InSc3N4 (C2/m) | GGA-PBE | directional harmonic mean hole mass ⟨1/mh*⟩⁻¹: 0.580 m0
MgZnO₂ (P3m1) | rSCAN | atomic volume: 11.8 Å^3/atom
Nb₂WMoO₈ (Cmm2) | TPSS | DOS near EF (about ±0.4 eV): 0.388 states/eV per atom
Sc₄InN₅ (R-3m), +2% equibiaxial strain in (0001), other strain components zero | DFT-LDA | calculated Eg (direct): 1.381 eV
TiGe (F-43m) | GGA-PBEsol | atomic volume: 23.9 Å^3/atom
ZrTi₂O (Cmmm), [001], [100] shear strain component = +1.8% | TPSS | DOS near EF (about ±0.2 eV): 0.704 states/eV per atom
InGa2SbBi2 (P3m1) | GGA-PBEsol | E_f: 0.01 eV per atom
silicon(IV) oxide (I4₁/amd) | HSE06@PBE | calculated E_gap: 8.17 eV; vs experimental value: SiO2 (amorphous): band gap 9.1 eV
NaSrIn₃P₄ (P-43m) | GGA-PBE | calculated Eg (direct): 0.286 eV
GaInY₂As₄ (P4/mmm) | DFT-LDA | DOS near EF (about ±0.2 eV): 0.458 states/eV per atom
VW₃ (Cmmm), +2.4% equibiaxial strain in (010), other strain components zero | r²SCAN | mean nearest-neighbour distance: 2.723 angstrom | shortest W nearest-neighbour distance: 2.715 angstrom | maximum first-shell bond length around tungsten: 3.202 angstrom
Ga₂Al₂Se₃S (P3m1), at p = 6 GPa | HSE06@PBE | calculated Eg (direct): 2.719 eV